Calculated properties

According to r2SCAN+rVV10, Sc-doped wurtzite GaN with Sc on 8.33% of cation sites ((0001) thin film under 0% biaxial strain, one quasirandom Ga44Sc4N48 supercell) has a mean Born effective charge of Ga (perpendicular to c) of 2.65 e, a mean Born effective charge of Ga (along c) of 2.78 e, a mean Born effective charge of Sc (perpendicular to c) of 2.98 e, a mean Born effective charge of Sc (along c) of 3.24 e, a mean Born effective charge of N (perpendicular to c) of -2.68 e and a mean Born effective charge of N (along c) of -2.82 e. At the r2SCAN+rVV10 level, wurtzite GaN with Gd on 41.7% of the cation sites (stress-free, one quasi-random Ga28Gd20N48 cell) shows a mean Born effective charge of Ga (perpendicular to c) of 2.76 e, a mean Born effective charge of Ga (along c) of 2.82 e, a mean Born effective charge of Gd (perpendicular to c) of 3.18 e, a mean Born effective charge of Gd (along c) of 3.41 e, a mean Born effective charge of N (perpendicular to c) of -2.94 e and a mean Born effective charge of N (along c) of -3.07 e. According to r2SCAN+rVV10, Ga-doped tetragonal (P42/nmc) ZrO2 with Ga on 6.25% of cation sites and compensating vacancies on 1.56% of O sites (in-plane cell vectors of the polar phase's (001) plane scaled by -1% biaxial strain, own orientation of lowest energy, one special quasi-random Zr30Ga2O63 cell) has a mean Born effective charge of Ga of 3.33 e, a mean Born effective charge of Zr of 5.39 e and a mean Born effective charge of O of -2.67 e. At the r2SCAN+rVV10 level, tetragonal ZrO2:Ga,Ta (P42/nmc, 6.25% Ga and 6.25% Ta relative to all cations) (stress-free, Zr28Ga2Ta2O64 SQS supercell, one configuration) (remark: the cell is held, and may deform if free) shows a mean Born effective charge of Ga of 3.34 e, a mean Born effective charge of Zr of 5.42 e, a mean Born effective charge of Ta of 6.37 e and a mean Born effective charge of O of -2.67 e.